We ran DFT (r2SCAN) on the (100) surface of MoPt4 (space group I4/m, no. 87) (thickness t = 12.4 Å) and found that its computed energy gap is 0.00 eV.
When the (010) surface of Ca2AlGeAs (space group P21/m, no. 11) (thickness t = 12.7 Å) is calculated with hybrid DFT (HSE06), the surface energy γ is 0.85 J m⁻².
When SrLa2InN (space group P2/m, no. 10) is calculated with HISS, the near-Fermi-level density of states (DOS, window half-width ≈ 0.4 eV) is 0.324 states/eV per atom.
We ran PET-OMAD-S (machine-learned potential) on Mg2YPd4Al (space group R-3m, no. 166) and found that its stiffness matrix element C44 is 25.97 GPa, its Voigt-Reuss-Hill Poisson ratio ν_VRH is 0.366, its polycrystalline longitudinal sound velocity is 4.368 km/s, its polycrystalline transverse sound velocity is 2.009 km/s and its Debye temperature from elastic constants is 264.1 K.
We ran HSE12s+SOC on a two-dimensional crystal of HfSeH2 (space group R-3m, no. 166) (1 monolayer) and found that its electron affinity is 4.51 eV.
We ran DFT (PBEsol) on a Sn_Al center in Ca5Ag2Al (space group Fmmm, no. 69) (1-in-4 replacement) and found that its energy of substitution is -1.41 eV.
When the (010) surface of Li2Ba2ZrS5 (space group C2/m, no. 12) (thickness t = 4.0 Å) is calculated with r2SCAN+rVV10, the surface energy γ is 0.62 J m⁻².
When a (100) film of TiPdNiAu (about 8 Å thick, with Cu for the outermost Au) is calculated with DFT (PBEsol), the magnetization M is 0.09 μ_B/atom.